DFT results

MgZnSe2 [R-3m], +2% uniaxial strain along [0001]
functional: DFT-r2SCAN
softest optical mode frequency at q = 0 (negative if unstable): 56.74 cm^-1

Rh₃Hf [Pm3̄m, #221], at 10 GPa
functional: PET-OMat-S (machine-learned potential)
softest optical mode frequency at q = 0 (negative if unstable): 140.8 cm^-1